Task: estimate the HSE06 on r2SCAN geometries result for an H atom (neighbours Ga at 1.65 Å (which has 3 O), In at 1.88 Å (4 O); nearest O at 2.72 and 2.77 Å) at an O vacancy holding two H (charge +1; as two H on metals; the missing O was bonded to 2 In and 1 Ga; nearest metals Ga at 1.7 Å, In at 2.1 Å, Zn at 3.1 Å, In at 3.3 Å and Zn at 3.3 Å) in amorphous oxide with a metal composition of In:Ga:Zn = 5:1:6 (remark: a learned potential made the glass; the structure isn't a minimum in HSE06; this form is never the stable one in HSE06).
Answer: isotropic part of the ¹H hyperfine tensor 2.5 MHz, principal hyperfine parameter A$_{ii}$ of ¹H (smallest in magnitude) -0.3 MHz, ¹H A-tensor principal value (middle by absolute value) 0.5 MHz and ¹H hyperfine coupling tensor principal component (largest in magnitude) 7.5 MHz

Q: What does RPBE give for interstitial O at the coincidence interface of C54 TiSi2(001) with Ta-terminated WC-type TaN(0001) (one solute per 1.38 nm² of interface, 7:19 surface-cell match, rotation angle 4.2°, TaN under -1.2% and -1.8% in-plane strain, a shortest, c longest) (remark: not checked against measurements; an idealized interface, with no sites tried inside the TaN)?
A: The ground-state-site segregation energy from an interstitial site in bulk TiSi$_2$ (negative if energetically favourable) is -2.23 eV.

Q: What does PBEsol ΔSCF on r2SCAN+rVV10 geometries give for a surface Zr atom (bonded to 6 O, and to Cl of the adsorbate; 1.3 Å below the adsorbate-free surface's top heavy atom; one of 4 alike) beside reacted SiHCl3 (split into Cl2HSi (on O and Zr) and Cl (on Zr)) on bare monoclinic ZrO2(-111) (coverage 0.75 per nm²) (remark: its lab check passed, but had no case like this; other products may be lower; less sure for a transition metal in a compound)?
A: The Zr 3d5/2 BE shift from the substrate signal is 0.07 eV.

Task: estimate the r2SCAN+rVV10//rev-vdW-DF2 result for I atom transfer from adsorbed MoI$_2$ to the Si-terminated (112) surface of tetragonal MoSi$_2$, leaving MoI* (remark: this method puts whole depositions too far uphill).
Answer: reaction energy relative to isolated adsorbed species, without coadsorbate interactions 0.21 eV

Q: What does transition-state theory on HSE06-D3(BJ)//r2SCAN+rVV10 give for the reaction Si2H6 → SiH2(SiH3)* + H* (opening one of the surface's Si-Si bonds) on Si(100)-(2×1), with one Cl on each dimer atom (1.18 nm² cell, gas at 10 Pa) (remark: r2SCAN+rVV10 missed its lab check on sticking probabilities; a higher saddle may lie on the way; a lower, reacted state exists; the product can fall back, so it assumes a further step that takes 1 s; with estimated vibrations)?
A: The common logarithm of the net per-site reaction rate in s⁻¹ at 150 °C, competition from other reactions ignored is -21.4, the common logarithm of the net per-site reaction rate in s⁻¹ at 250 °C, competition from other reactions ignored is -18.0, the common logarithm of the net per-site reaction rate in s⁻¹ at 350 °C, competition from other reactions ignored is -17.1 and the common logarithm of the net per-site reaction rate in s⁻¹ at 450 °C, competition from other reactions ignored is -16.5.

Q: What does HSE06-D3(BJ)//r2SCAN+rVV10 with a ωB97M-V cluster correction give for the etch step (*O)3Si(CH3) + H2O(g) → (*O)3Si(OH) + CH4(g) (H2O replacing CH3) on hydroxylated α-cristobalite SiO$_2$(101) (4.9 OH/nm², single silanols) (periodic slab with a lateral area of 1.63 nm²) (remark: r2SCAN+rVV10 missed its lab check on barriers)?
A: The activation energy from the adsorbed state is 2.49 eV, the ΔE$_{TS}$ vs. isolated reactants is 1.79 eV and the reverse barrier from the adsorbed products is 3.07 eV.

Task: estimate the r²SCAN result for an O atom (bonded to 3 In and 1 Zn; 3.98 Å from the defect) at an O vacancy holding two H (charge +2; as one H on metal and a hydroxyl; the missing O was bonded to 2 In and 1 Ga; nearest metals Ga at 1.7 Å, In at 2.0 Å, In at 2.4 Å, Ga at 3.3 Å and Zn at 3.8 Å) in amorphous InGaZnO4 of low density (4.75 g/cm³) (remark: such values missed their lab check; a learned potential made the glass; the sign means little, as η is near 1).
Answer: oxygen-17 quadrupolar coupling C_Q -0.75 MHz and electric-field-gradient (EFG) asymmetry η 0.92

Q: What does RPBE//r2SCAN+rVV10 give for the etch step *InCl2 + Cl2(g) → *InCl2-Cl + Cl (on 1 As and 1 In) (Cl2 splitting its Cl-Cl bond; once the site has reacted with 2 Cl2) on In$_{0.5}$Ga$_{0.5}$As (110) surface, no adsorbates (lateral cell area of 1.46 nm²) (remark: not checked against measurements; a barrierless path may exist; a lower path may exist; a surface atom is also pulled from its site; the alloy is an ordered stand-in; the saddle may be that of another motion)?
A: The E$_{TS}$ − E$_{intermediate}$ is 0.34 eV, the ΔE$_{TS}$ (relative to the separated reactants) is 0.25 eV and the overall barrier (largest rise from any state to a later one) is 0.34 eV.

Q: What does rev-vdW-DF2 give for SiIN(CH$_3$)$_2$/HfSi(210) (Si termination, lattice parameters b < c < a) (remark: this method missed its lab check; some starts fell apart, so it may be short-lived)?
A: The E$_{form}$ relative to CH$_4$, NH$_3$, SiH$_4$, HI and H$_2$ gases is -1.07 eV.

Q: What does r²SCAN give for an interstitial C atom in rutile GeO$_2$?
A: The carbon Bader net charge at a total defect charge of +4 is 2.34 e, the carbon Bader net charge at a total defect charge of +2 is 1.18 e and the carbon Bader net charge at a total defect charge of 0 is 0.28 e.

Task: estimate the ωB97M(2)//PBE0-D3(BJ) result for the gas-phase reaction SiF4(AsH3) → SiF4 + AsH3 (remark: not checked against measurements; a ligand is only loosely held).
Answer: DH_298 (bond dissociation enthalpy) 1.7 kJ mol⁻¹

Task: estimate the r²SCAN result for Yb-doped wurtzite AlN with Yb on 16.7% of cation sites (zero stress, one Al$_{40}$Yb$_8$N$_{48}$ special quasirandom structure (SQS)) (remark: not checked against measurements).
Answer: unit-cell dimension a 3.216 angstrom and unit-cell dimension along the c axis 5.062 angstrom

Q: What does BEEF-vdW on rev-vdW-DF2 geometries give for an ordered monolayer of the thiol C2H6S (R-SH → RS* + H*, R = ethyl, H* on a surface anion) on bare monoclinic WO3(001) (3.69 molecules per nm², 2 per cell) (remark: this kind of calculation missed its lab check; such changes were mostly too negative; protons moved, so the layer isn't quite the equation's product)?
A: The coating-induced vacuum level shift without band bending is -1.93 eV.

Task: estimate the PBEsol ΔSCF on r2SCAN+rVV10 geometries result for a Si atom (in C3H9Si; bonded to 3 C, and to N of the surface) of the adsorbed product of the step SiMe3(NMe2) → SiMe3* + NMe2* on clean β-Si$_3$N$_4$(0001) surface (0.67 nm⁻² coverage) (remark: its lab check passed, but had no case like this; the surface is metastable, as it has a lower form; the product may have lower forms).
Answer: E$_B$(Si 2p3/2) (adsorbate-free surface E$_{vac}$ = 0, calibrated to one experimental line) 106.62 eV and Si 2p3/2 BE shift from the substrate signal -0.10 eV

Q: What does RPBE//rev-vdW-DF2 give for CH$_3$N(CH$_2$)CH$_2$CH$_2$N(CH$_3$)CH$_3$(a) → CH$_3$N(CH$_2$)CH$_2$CHN(CH$_3$)CH$_3$(a) + H(a) on CoSi(100)-Co/Si (remark: not checked against measurements)?
A: The reaction energy relative to isolated adsorbed species, without coadsorbate interactions is 0.34 eV.

Task: estimate the HSE06-D3//r2SCAN+rVV10 result for WOCl$_4$ on fluorinated alpha-Al$_2$O$_3$(0001) with 15.3 bridge-bonded F per nm² (coverage 0.73 × 10¹⁴ cm⁻², molecular state) (remark: not checked against measurements).
Answer: binding energy to the surface (negative if bound) -0.68 eV